Computed values

DFT (LDA) run on monoclinic Pt2Ge5 (space group C2/c) finished: bulk modulus K = 133 GPa
DFT (r2SCAN) run on orthorhombic Al2SrSiO3N2 (space group P212121) finished: bulk modulus K = 122 GPa
r2SCAN+rVV10 run on cubic Tc2NbTi (space group Fm-3m) finished: bulk modulus K = 239 GPa
DFT (r2SCAN) run on orthorhombic KSi2BO6 (space group P212121) finished: bulk modulus K = 62 GPa
r2SCAN+rVV10 run on monoclinic NaSnO5As (space group C2/c) finished: bulk modulus K = 93 GPa
r2SCAN+rVV10 run on monoclinic Cu2TlTe3 (space group Cc) finished: bulk modulus K = 53 GPa
r2SCAN+rVV10 run on Pt3TlAs (space group P4/nmm) finished: bulk modulus K = 148 GPa
DFT (r2SCAN) run on monoclinic Ir3Ru3Ce2B4 (space group P2/m) finished: bulk modulus K = 246 GPa